DFT results

ordered Cs0.5Rb0.5CaP (P4mm, no. 99) / PBEsol / C13: 16.49 GPa / C33: 39.08 GPa / C44: 6.42 GPa / ν_VRH: 0.291 / longitudinal wave speed cL in a polycrystal: 3.642 km/s / polycrystalline shear wave velocity: 1.978 km/s
Cu1 Pt2 Sc1 (I4/mmm, no. 139) / HSE06 / C13: 147.9 GPa / C33: 237.8 GPa / C44: 88.74 GPa / ν_VRH: 0.319 / longitudinal wave speed cL in a polycrystal: 4.466 km/s / polycrystalline shear wave velocity: 2.302 km/s
As1 Ca3 Na3 Sb2 (P-62m, no. 189) / PBEsol / C13: 19.58 GPa / C33: 76.89 GPa / C44: 27.17 GPa / ν_VRH: 0.213 / longitudinal wave speed cL in a polycrystal: 4.500 km/s / polycrystalline shear wave velocity: 2.718 km/s
Mg1 Pb1 Se2 (R3m, no. 160) / rVV10 / C13: 21.75 GPa / C33: 73.45 GPa / C44: 7.00 GPa / ν_VRH: 0.361 / longitudinal wave speed cL in a polycrystal: 3.084 km/s / polycrystalline shear wave velocity: 1.439 km/s
Cd2Zn5S4Se3 (R3m) / PBEsol / C13: 42.67 GPa / C33: 126.1 GPa / C44: 20.68 GPa / ν_VRH: 0.331 / longitudinal wave speed cL in a polycrystal: 4.489 km/s / polycrystalline shear wave velocity: 2.259 km/s
Co4 Cu3 Ge2 (P-3m1, no. 164) / PBEsol / C13: 122.3 GPa / C33: 356.8 GPa / C44: 65.30 GPa / largest on-site spin moment: 0.799 μB / ν_VRH: 0.345 / longitudinal wave speed cL in a polycrystal: 5.621 km/s
Al2 V1 Zn1 (I-4m2, no. 119) / PBEsol / C13: 64.30 GPa / C33: 237.3 GPa / C44: 98.70 GPa / ν_VRH: 0.226 / longitudinal wave speed cL in a polycrystal: 6.906 km/s / polycrystalline shear wave velocity: 4.111 km/s
NaSnAs (P3m1) / HSE06 / C13: 11.63 GPa / C33: 40.72 GPa / C44: 8.03 GPa / ν_VRH: 0.270 / longitudinal wave speed cL in a polycrystal: 3.408 km/s / polycrystalline shear wave velocity: 1.913 km/s
Cu1 Ta1 Zn2 (P4/mmm, no. 123) / PBEsol / C13: 129.6 GPa / C33: 180.9 GPa / C44: 115.2 GPa / Drude plasma energy ħω_p averaged over directions: 6.113 eV / basal-plane Drude plasma energy ħω_p: 6.695 eV / Drude plasma energy ħω_p along the c axis: 4.738 eV
AuScS2 (R-3m) / PBEsol / C13: 65.19 GPa / C33: 267.4 GPa / C44: 6.00 GPa / ν_VRH: 0.387
ScRhPt2 (P4/mmm) / HSE06 / C13: 162.6 GPa / C33: 329.2 GPa / C44: 138.5 GPa / ν_VRH: 0.279 / longitudinal wave speed cL in a polycrystal: 5.020 km/s / polycrystalline shear wave velocity: 2.778 km/s
Ga1 Nb1 Zn2 (P4/mmm, no. 123) / PBEsol / C13: 88.04 GPa / C33: 239.7 GPa / C44: 97.13 GPa / ν_VRH: 0.242 / longitudinal wave speed cL in a polycrystal: 5.616 km/s / polycrystalline shear wave velocity: 3.275 km/s